| formula | space group | theory | calculated band gap [eV] |
|---|---|---|---|
| ordered CuIn0.5Al0.5Se0.5S1.5 | P1, No. 1 | hybrid DFT (HSE06) | 1.93 |
| perovskite BiInO3 | Pna21, No. 33 | G0W0 with spin-orbit coupling | 4.01 |
| Cu6Zn3Sn3Se4S8 | Cm, No. 8 | hybrid DFT (HSE06) | 1.02 |
| Ba8Sr8Ca8Mo8O47S | Imm2, No. 44 | hybrid DFT (HSE06) | 2.91 |